{"formula": "Br-covered Si(001)-2×1", "case": "neutral N atom on Si's site, 2.36 nm² cell", "xc": "r2SCAN+rVV10", "remark": "this method missed its lab check; includes a rearrangement of the surface", "E(layer 3, between dimer rows) − E(layer 9) [eV]": 0.19, "energy of the atom in the third layer under a dimer row relative to the ninth layer [eV]": -0.46, "layer-9-to-layer-4 segregation energy, inter-row position, negative values favour segregation [eV]": 0.18, "E_seg, 9th → 4th layer, under a dimer row (negative if favorable) [eV]": -0.30, "segregation energy from layer 9 to layer 6, negative if favorable [eV]": 0.01}
{"formula": "silicon and cerium co-doped Hf0.5Zr0.5O2, monoclinic P21/c polymorph, 3.12% and 3.12% of cation sites respectively", "case": "cell and ions relaxed to zero stress, single Hf15Zr15SiCeO64 SQS cell", "xc": "DFT (r2SCAN)", "remark": "not checked against measurements", "relative energy (polar Pca2_1 phase = 0) [meV per formula unit]": -46.2}
{"formula": "α-Al2O3", "sg": "R-3c", "case": "Ge on Al's site next to Zn on Al's site, charge -1, spin 1/2, about C3 symmetry, nucleus: O with 3 Al at 1.82 to 1.93 Å and 1 Ge at 2.07 Å, 2.07 Å from the atom with the most spin, mean of 3 alike", "xc": "hybrid DFT (HSE06)", "remark": "this charge is never the stable one", "¹⁷O HFC principal value Aii (lowest in magnitude) [MHz]": -113, "¹⁷O HFC principal value Aii (second largest in magnitude) [MHz]": -113, "¹⁷O principal hyperfine coupling constant (largest in magnitude) [MHz]": -169, "core-polarization contribution to the ¹⁷O isotropic hyperfine coupling constant [MHz]": 13.6}
{"formula": "reaction of Hf(NH2)2Cl2 with NH3 to form Hf(NH2)3Cl and HCl in the gas phase", "xc": "collision-limit rate theory on ωB97M-V//ωB97X-D3(BJ)", "remark": "this method missed its lab check on rates; no saddle was found, and the real rate may be far lower", "upper bound on log10(k∞/cm³ molecule⁻¹ s⁻¹) at 100 °C": -22.6, "upper bound on log10(k∞/cm³ molecule⁻¹ s⁻¹) at 200 °C": -19.7, "upper bound on log10(k∞/cm³ molecule⁻¹ s⁻¹) at 300 °C": -17.8, "upper bound on log10(k∞/cm³ molecule⁻¹ s⁻¹) at 400 °C": -16.5}